Simulation summary

| crystal | symmetry | case | functional | remark | result |
|---|---|---|---|---|---|
| Zr2HfN | Cmc21 | neutral N monovacancy, periodic cell with 32 atoms | r²SCAN | - | density of states within about 0.4 eV of the Fermi level 0.640 states/eV per atom |
| InCo2MnN | P2/m | - | r²SCAN | not the ground state | density of states within about 0.4 eV of the Fermi level 0.474 states/eV per atom; spin polarisation near the Fermi level -49.80 %; largest spin moment on one atom 3.081 μB |